Simulation summary

Calculations on the etch reaction HfO2(s) + 4 iPrOH(g) → Hf(OiPr)4(g) + 2 H2O(g) of HfO2(s) (P21/c) with HSE06-D3(BJ)//r²SCAN+rVV10 (remark: only r2SCAN+rVV10 has a lab check's verdict) yield an overall reaction energy, normalised to the number of atoms removed of 1.80 eV.

With rev-vdW-DF2//r²SCAN+rVV10, we obtain for the reaction Hf* + 4 F* + 3 Si(CH3)3(OCH3)(g) → Hf vacancy + HfF(OCH3)3(g) + 3 SiF(CH3)3(g) at a top Hf atom (originally bonded to 6 F) on HfF4(100) (1.52 nm² cell) (remark: r2SCAN+rVV10 missed its lab check on which materials etch) an overall reaction energy, normalised to the number of atoms removed of 2.42 eV.

Calculations on the reaction Zr* + 4 F* + SiBr4(g) → Zr vacancy + ZrF3Br(g) + SiFBr3(g) at a top Zr atom (originally bonded to 6 F) on (100) crystal plane of beta-phase ZrF4, as a surface (1.54 nm² supercell) with HSE06-D3(BJ)//r²SCAN+rVV10 (remark: r2SCAN+rVV10 missed its lab check on which materials etch) yield an overall reaction energy, normalised to the number of atoms removed of 2.82 eV.

With ωB97M-V//r²SCAN+rVV10, we obtain for the reaction In* + 3 F* + 3 Hacac(g) → In vacancy + In(acac)3(g) + 3 HF(g) at a top In atom (originally bonded to 3 O and 3 F) on fluorinated (111) surface of cubic bixbyite In2O3, 3.4 F atoms/nm² (1.78 nm² supercell) (remark: r2SCAN+rVV10 missed its lab check on which materials etch) an overall reaction energy, normalised to the number of atoms removed of 4.87 eV.